Simulation summary

At the PET-MAD corrected by r2SCAN+U, by classical dynamics level, HfTiO4 in Pmma (element: O, temperature: 1200, vacancies: 2) (remark: from simulated cells that differ widely) shows a base-10 logarithm of the partial ionic conductivity of oxygen at 1200 K with 2% of O sites unoccupied (value or upper bound) of -0.95 log₁₀ of S/cm and an Arrhenius barrier E_act for O diffusion at a vacancy fraction of 2% on O sites, by MD with a DFT-corrected force field of 0.21 eV.